Calculations on a Zn atom (bonded to 4 O at 1.94 to 2.09 Å) in InGaZnO4 in a low-density amorphous state at 5.53 g/cm³ (sample 3, generated by quenching, no defect introduced) with HSE06 on r2SCAN geometries (remark: such values missed their lab check; a learned potential made the glass) yield a C_Q(⁶⁷Zn) of 21.2 MHz.